DFT results

Q: What does optB88-vdW give for Li2EuGeS4 (#121)?
A: The spin contribution to the Eu magnetic moment is 6.80 μB.

As measured, Co2MnSn (Fm-3m) has a = 6.003 Å (Cu2MnAl type).
Q: What does r2SCAN+D4 give for Co2MnSn (Fm-3m)?
A: The lattice parameter a is 5.933 angstrom.

Experimentally, B2S3 (phase not stated) has a cohesive energy of 4.4 eV per atom (heats of formation).
Task: estimate the DFT-r2SCAN result for boron sulfide-I.
Answer: atomization energy per atom 4.74 eV/atom

Q: What does r2SCAN0 give for Lu5In3 (P63/mcm)?
A: The ΔH_f is -0.51 eV/atom.

In the lab, ZnS (F-43m) shows a bulk modulus of 77.6 GPa (zincblende).
Q: What does optB86b-vdW give for zincblende zinc sulfide?
A: The compression modulus is 74 GPa.

Task: estimate the PBE0 result for TbFeO3 (Pnma) (remark: of the electrons alone, at long wavelengths).
Answer: index of refraction (n) 2.23 and linear birefringence 0.0466

Q: What does rVV10 give for Be3Mn4Si3O12S (P-43n)?
A: The orientation-averaged shear modulus G is 41.7 GPa, the tensile modulus (isotropic) is 112 GPa, the Poisson coefficient ν in the isotropic approximation is 0.338, the elastic tensor component C11 is 156 GPa, the elastic tensor component C12 is 93.5 GPa and the elastic tensor component C13 is 93.5 GPa.

Q: What does r2SCAN0 give for Bi6Cu3S10I (#62) (single point on the r2SCAN geometry)?
A: The calculated direct band gap is 2.17 eV.